DFT results

- Sb8Te3 (R-3m): DFT (r2SCAN) bulk modulus B 27 GPa
- Ho3Ni6Si2 (Im-3m): DFT (r2SCAN) bulk modulus B 133 GPa
- tetragonal Sr2NiMoO6: r²SCAN+U bulk modulus B 152 GPa
- ScCr6Ge6 (Amm2): DFT (r2SCAN) maximum magnetic moment on an individual atom 2.66 Bohr magnetons, net magnetization 0.00 T, magnitude of the spin polarization at the Fermi level 0.00 %, energy advantage of parallel spin alignment over the best alternative arrangement -205 meV per magnetic atom
- NiRu3P2 (Pmc21): DFT (r2SCAN) volumetric mass density 9.32 g cm⁻³, E_hull (compound itself excluded from the hull) 113 meV atom⁻¹, crystal binding energy relative to isolated atoms 5.46 eV/atom, density of states at the Fermi energy 0.77 per eV per atom
- BaCrO4 (I41/a): DFT (r2SCAN) volumetric mass density 4.48 g cm⁻³, E_hull (compound itself excluded from the hull) 28 meV atom⁻¹, crystal binding energy relative to isolated atoms 5.35 eV/atom; vs measured: BaCrO4 (orthorhombic, Pnma): density 4.49 g/cm³
- Li2NiOF2 (I4/mmm): r²SCAN+rVV10 bulk modulus B 122 GPa
- TiNbN2 (P4/mmm): DFT (r2SCAN) bulk modulus B 311 GPa
- ZrAg20Au15 (Pmm2): DFT (r2SCAN) bulk modulus B 122 GPa
- ZrRuSi (P-62m), (11-21) slab: the study of adsorption in HSE06+D4 (starting from r²SCAN's structures) energy of adsorption of hydrogen from D4-corrected HSE06 -1.42 eV
- Li3GaF6 (R3): r²SCAN+rVV10 net magnetization 0.00 μB per atom
- Zr5Pb3B (P63/mcm), (10-10) slab: DFT (r2SCAN) γ_surf 1.23 J m-2
- W7Mo24Pt (Fm-3m), (111) surface: DFT (r2SCAN) γ_surf 3.22 J m-2
- Rb2BaNb2O7 (I4/mmm): hybrid DFT (HSE06) calculated lowest direct bandgap 3.26 eV
- YbB12 (Fm-3m): r²SCAN+rVV10 volumetric mass density 4.85 g cm⁻³, E_hull (compound itself excluded from the hull) 23 meV atom⁻¹, crystal binding energy relative to isolated atoms 6.23 eV/atom, density of states at the Fermi energy 0.26 per eV per atom; vs measured: density 4.825 g/cm³ (X-ray density)
- BeAl2SiN4 (Pc): hybrid DFT (HSE06) net magnetization 0.00 μB per atom